Calculated properties

Q: What does r²SCAN give for D023 HfAl3(116) surface?
A: The surface energy γ is 1.7 J m-2.

Q: What does r²SCAN give for FeNi4Zn3(110) surface (space group P4/mmm)?
A: The surface energy γ is 2.0 J m-2.

Q: What does r2SCAN+U give for Pb4Ti3TeO13 (space group R3m)?
A: The density ρ is 7.80 g/cm³ and the signed distance to the hull of all other phases (positive above) is -15 meV atom⁻¹.

Task: estimate the GGA-PBEsol result for Heusler MgNi2In (space group Fm-3m).
Answer: modulus of rigidity (G) 44 GPa and modulus of elasticity 118 GPa